PBEsol gives a neutral yttrium vacancy (site 3 of 4) in Y6ScGaN8 (space group P2/m) (32-atom cell) a computed widest gap in the density of states around EF of 0.732 eV and a computed energy separation between the highest filled and lowest empty states of 0.000 eV.
HSE06 gives 4H-ZnS (space group P63mc) a unit-cell parameter a of 3.835 angstrom and a c of 12.54 angstrom. Experimentally, ZnS (P63mc) has a = 3.82, c = 12.48 Å (4H).
SevenNet-l3i5 (machine-learned potential) predicts that KSeO4F (space group P-1) has an arithmetic mean of the Voigt and Reuss shear moduli of 6.76 GPa, an E_Hill of 17.55 GPa, a highest phonon frequency at q = 0 for the cell used in the calculation of 904.5 cm⁻¹, a Voigt-Reuss-Hill Poisson ratio ν_VRH of 0.298, a polycrystalline P-wave velocity of 2.879 km/s and a transverse acoustic velocity vT in polycrystalline form of 1.545 km/s.
HSE06 predicts that a (100)-cut slab of CaZnGa3 (about 8 Å thick, with Mg for the outermost Ca) has a computed band gap of 0.00 eV.
rVV10 gives a free-standing 2D crystal of WMoS3Se (space group C2/m) (2 layers) a reciprocal of the direction-averaged inverse hole effective mass of 1.314 m_e.
PBEsol+DMFT predicts that NbFe4B2 (space group Cmmm) has a largest paramagnetic-state d-shell local moment at long times of 0.337 Bohr magnetons, a maximum equal-time d-shell moment of 1.800 Bohr magnetons and a quasiparticle mass enhancement of 1.454.
optB88-vdW gives Ga substituting for Si (site 6 of 9) in Ge5Si9C2 (space group Cm) (1 in 27) (remark: doubtful: it includes the strain energy of another functional's geometry) a substitutional energy of 0.65 eV.
HSE06 predicts that ZrTi4Co (space group P4/mmm) has a net magnetic moment μ of 0.07 μB per atom.
HSE06 gives an indium-on-zinc substitution (4-fold site) in Ba2MgZn3Si4 (space group P-4m2) (1 in 12) a substitutional energy of -0.26 eV.
HSE06 gives the (10-11) WPd4 surface (space group R-3m) (7.1 Å film) a computed band gap of 0.00 eV.
HSE06 gives Se substituting for S (3-fold site) in K2SrZn2S4 (space group C2/m) (1 in 24) a unit-cell parameter a of 15.86 angstrom, a cell length b of 4.049 angstrom, a c of 8.001 angstrom, an average distance from the impurity site to the 3 nearest atoms of 2.561 angstrom and an atomic volume change ΔΩ/Ω0 of 0.300 %.
HISS+SOC predicts that a (001) film of ScZnIn2 (about 7 Å thick ({0001} on the underlying hexagonal axes)) has a WF of 3.98 eV.
PBEsol gives RbNaPb2As2 (space group P3m1) a C33 of 26.26 GPa, a C44 of 13.09 GPa, a Voigt-Reuss-Hill Poisson ratio ν_VRH of 0.268, a polycrystalline P-wave velocity of 2.616 km/s, a transverse acoustic velocity vT in polycrystalline form of 1.473 km/s and a Debye temperature derived from elastic moduli of 154.8 K.
PBEsol predicts that the (001) BaPdZn2 surface (space group Cmcm) (15.1 Å film) has a surface formation energy of 0.80 J/m².
EAM (force field) predicts that Mg2PdAu6 (space group C2/m) (remark: without LO-TO splitting) has a highest phonon wavenumber at q = 0 (without LO–TO splitting) of 349 cm⁻¹.
r²SCAN+SOC gives the (10-10) surface of SrPtZn (space group P-62m) (18.8 Å film) a WF of 2.24 eV.